Computed values

Formula & Symmetry & Case & Theory & Result \\
\hline
RhZnTi$_4$ & P4/nmm, No. 129 & +1.5% strain along the [110] axis, no transverse cell relaxation & DFT (r2SCAN) & density of electronic states g(E) within roughly 0.4 eV on either side of the Fermi level 0.661 states/eV per atom; total energy per atom referenced to zero strain 1.982 meV/atom; σ (uniaxial, tension positive) 3.466 GPa \\
Ni$_{12}$NbZrSb$_2$ & I4/mmm, No. 139 & - & hybrid DFT (HSE06) & density of electronic states g(E) within roughly 0.4 eV on either side of the Fermi level 0.372 states/eV per atom \\
Ba6Re2N6O & R-3 & - & SOGGA & density of electronic states g(E) within roughly 0.4 eV on either side of the Fermi level 0.551 states/eV per atom; largest atomic spin magnetic moment 0.000 Bohr magnetons \\
PdNi6Co3Sn2 & P-3m1 & - & PBEsol+SOC & density of electronic states g(E) within roughly 0.4 eV on either side of the Fermi level 1.378 states/eV per atom; largest atomic spin magnetic moment 1.735 Bohr magnetons; largest absolute orbital contribution to an atom's magnetic moment 0.130 Bohr magnetons \\